{"formula": "α-cristobalite SiO2(101) with OSiMe3 and OH coverages of 2.4 and 2.4 nm⁻²", "case": "F atom (bonded to C of the surface; accepting an H bond from O) of reacted XeF2 (split into Xe (with no bond to the surface), F (on Si) and CH3F (with CH3 from the slab, with no bond to the surface)), θ = 0.61 nm⁻²", "xc": "HSE06 ΔSCF on r²SCAN+rVV10 geometries", "remark": "not checked against measurements; one of several forms of this termination; other products may be lower", "F 1s XPS chemical shift referenced to the F atom bonded to Xe in the free XeF2 molecule [eV]": 0.35}
{"formula": "hydroxylated monoclinic HfO2 (-111) facet with 2.3 terminal OH and 2.3 μ-OH groups per nm²", "case": "F atom (bonded to Si, and to Hf of the surface; one of 2 alike) of intact adsorbed SiF4, θ = 0.76 nm⁻²", "xc": "r²SCAN ΔSCF on r²SCAN+rVV10 geometries", "remark": "not checked against measurements", "F 1s XPS chemical shift referenced to the F atom bonded to Si in the free SiF4 molecule [eV]": -3.82, "F 1s CLS in the initial-state approximation, relative to F bonded to Si in isolated SiF4 molecules [eV]": -1.60, "final-state effect on the F 1s core-electron binding energy shift from F bonded to Si in gaseous SiF4 [eV]": -2.22}
{"formula": "α-Al2O3 (0001) (hydroxylated, bridging OH: 15.3 nm⁻²)", "case": "F atom (bonded to Zr; accepting an H bond from O; one of 3 alike) of intact adsorbed ZrF4, θ = 0.73 nm⁻²", "xc": "HSE06 ΔSCF on r²SCAN+rVV10 geometries", "remark": "not checked against measurements", "F 1s XPS chemical shift referenced to the F atom bonded to Zr in the free ZrF4 molecule [eV]": -4.19}